First-principles data

| Crystal | Symmetry | System | Method | Remark | Result |
|---|---|---|---|---|---|
| pristine Re(0001) | - | ordered monolayer of the phosphonic acid C10H6F17O3P (R-PO(OH)2 → RPO3H* + ½ H2, R = 1H,1H,2H,2H-perfluorodecyl), molecular coverage 3.81 nm⁻², 1 per periodic cell | optB88-vdW on rev-vdW-DF2 geometries | not checked against measurements | reaction energy per molecule (from the uncoated surface and the gas, negative if favourable) -3.41 eV |
| rutile GeO2 | - | Co incorporated on the Ge sublattice (Co_Ge), charge -2, spin 3/2, about D2h symmetry, nucleus: O with 2 Ge at 1.81 Å and 1 Co at 2.01 Å, 2.01 Å from the atom with the most spin, mean of 4 alike | hybrid DFT (HSE06) | - | net p spin on the atom (in its PAW sphere) 0.030 electrons |
| Ge | - | Ti interstitial (Ti_i), at the measured lattice, charge +2, spin 1, about C3v symmetry, nucleus: Ge with 4 Ge at 2.45 to 2.57 Å and 1 Ti at 2.83 Å, 2.83 Å from the atom with the most spin, mean of 3 alike | DD-PBE0 on HSE06 geometries | - | net spin on the atom (in its Voronoi cell) 0.043 electrons |
| otherwise clean GaSb(110) surface | - | reaction H* + H* → H2(g) (recombinative desorption) at two top atoms that face each other across a trough (Ga-H and Sb-H), cell cross-section 1.58 nm² parallel to the surface | r2SCAN+rVV10 | - | Bader charge of the reacting Ga atom at the transition state 0.48 e; Bader charge of the reacting Sb atom at the transition state -0.18 e |
| otherwise H-covered 4H-SiC(11-20) | - | reaction SiH2(g) + CH3* → CH2(SiH3)* (insertion in a surface bond) at a surface Si atom, a neighbouring C bears H, 1.07 nm² cell | HSE06-D3(BJ)//r2SCAN+rVV10 | its k-points omit Γ, so the gap may be too wide | calculated gap of the thin slab with its surface states (before the step) 4.53 eV; highest occupied level of the slab (before the step, relative to vacuum) -5.89 eV; lowest unoccupied level of the slab (before the step, relative to vacuum) -1.36 eV; calculated gap of the thin slab with its surface states (at the transition state) 4.00 eV; calculated gap of the thin slab with its surface states (with the products adsorbed) 4.53 eV |
| wurtzite ZnO | P63mc | interstitial Fe, charge +2, 4 unpaired electrons, no free-carrier scattering, 1e20 defects/cm³, averaged over directions | PBEsol (partly with r2SCAN force constants) + T-matrix and Boltzmann transport | the same calculation in r2SCAN missed its lab check on dopants that give free carriers; the defect's scattering is probably a little low; leaves out scattering by the defect's spin or reorientation; sensitive to a small gap between the defect's levels | lattice thermal conductivity at 200 K 38.0 W/(m K); lattice thermal conductivity at 400 K 20.7 W/(m K); lattice thermal conductivity at 600 K 13.9 W/(m K) |
| Fe adatom on Au(111) | - | - | transition-state theory on PBEsol with r2SCAN+rVV10's prefactor | the same calculation in r2SCAN+rVV10 missed its lab check on barriers; only a scale, as the barrier is under 3 kT | rate per path of hopping in the easiest direction (250 °C) 2.2e+11 s⁻¹; rate per path of hopping in the easiest direction (400 °C) 4e+11 s⁻¹ |
| bare Rh(111) surface | - | band of the C-H stretch of CH2 bonded to C and two Rh (mixed with the C-H stretch of CH3 bonded to C; the higher in wavenumber of 2 such; one mode per cell) at the reacting site before the step Et* + H* → C2H6 (earlier: C2H6 dissociates at a bond to H), cell covering 1.0 square nanometres | rev-vdW-DF2 | - | mean length of the stretching bonds 1.106 Å |
| rhombohedral Bi2Se3 | R-3m | K incorporated on the Bi sublattice (K_Bi), atoms exchanged with reservoirs of the pure elements | r2SCAN+rVV10 with HSE06 band edges | not checked against measurements | formation energy with Fermi level in mid gap -0.64 eV; most stable charge with Fermi level in mid gap -2 e |
| (10-10) surface of AlN with one OH group bound to each outermost aluminum atom and one hydrogen atom to each outermost nitrogen atom | - | surface O atom (bonded to Al, and to Hf of the adsorbate; level with the adsorbate-free surface's top heavy atom) beside reacted Hf(NMe2)4 (split into C6H18HfN3 (on O) and C2H7N (with H from the slab, with no bond to the surface)), surface coverage 1.08 nm⁻² | r2SCAN+rVV10 | the surface is metastable, as it has a lower form; other products may be lower | bond length O-Al 1.70 Å; bond length O-Hf (to the adsorbate) 2.02 Å |
| oxygen-doped AlP (F-43m) with a dopant concentration of 7.6×10²⁰ atoms/cm³ (3.12% of the phosphorus replaced) | - | neutral dopants in a periodic supercell, lattice constants fixed at the undoped r2SCAN values, 3m site symmetry, without SOC | TASK on r2SCAN geometries | not checked against measurements | shift on doping of the lowest level into which the conduction band edge splits (majority spin) 0.006 eV; spectral weight of the lowest level into which the conduction band edge splits (majority spin) 65 %; shift on doping of the second-lowest level into which the conduction band edge splits (majority spin) 0.227 eV; spectral weight of the second-lowest level into which the conduction band edge splits (majority spin) 26 % |
| Si2H6 adsorbed on Si-terminated PtSi(011) (axes b < a < c) precovered with 3.8 CH3 per nm² | - | 1.58 nm² of surface per periodic cell | r2SCAN+rVV10//rev-vdW-DF2 | the same calculation in rev-vdW-DF2 missed its lab check on clean surfaces | adsorption energy (negative if bound) -0.45 eV; change in adsorption energy from the clean surface (positive if weaker) -0.09 eV |